Simulation summary

Q: What does HSE06 give for a-Mg–Si–Al–O (20.4 at.% Mg, 16.3 at.% Si, 4.1 at.% Al and 59.2 at.% O) (remark: a learned potential made the glass)?
A: The computed bandgap with tail states is 5.30 eV.

Task: estimate the HSE06 result for a-La–Al–Si–O (25.3 at.% La, 8.6 at.% Al, 5.1 at.% Si and 61 at.% O) (remark: a learned potential made the glass).
Answer: computed bandgap with tail states 5.18 eV

Q: What does HSE06 give for a-Si–Y–Mg–Ta–O–N (15.2 at.% Si, 11.7 at.% Y, 7.4 at.% Mg, 4.7 at.% Ta, 48.8 at.% O and 12.2 at.% N) (remark: a learned potential made the glass)?
A: The computed bandgap with tail states is 4.17 eV.

Task: estimate the HSE06 result for a-Al–La–Si–Ti–O (19 at.% Al, 9.1 at.% La, 6.8 at.% Si, 3 at.% Ti and 62 at.% O) (remark: a learned potential made the glass).
Answer: computed bandgap with tail states 4.91 eV